Simulation summary

r2SCAN+rVV10 run on InGaSnGe2Te (100) [Pmma] finished: work function = 4.3 eV
r²SCAN run on YAlB4 (011) [Pbam] finished: work function = 3.7 eV
r²SCAN run on LaCoGe (110) [I41md] finished: work function = 3.5 eV
r2SCAN+D4 run on VZn2 [P6/mmm], (0001) surface finished: work function = 3.4 eV
r²SCAN run on YHg2 (11-22) [P6/mmm] finished: work function = 3.6 eV
r2SCAN+rVV10 run on CaHgGe (112) [Pnma] finished: work function = 3.9 eV
r²SCAN run on ScPt2Zn (110) [Fm-3m] finished: work function = 4.2 eV
r²SCAN run on Pt2Ga3Si (211) [Pn-3m] finished: work function = 4.5 eV
r²SCAN run on Mg3Hf5B8 (0001) [P-3m1] finished: work function = 4.0 eV
r²SCAN run on ScNi5 (11-20) [P6/mmm] finished: work function = 4.4 eV
r²SCAN run on Ti6MnC6N (3-2-12) [R-3] finished: work function = 4.2 eV
r2SCAN+rVV10 run on Ni4Pd [I4/m], (121) surface finished: work function = 4.9 eV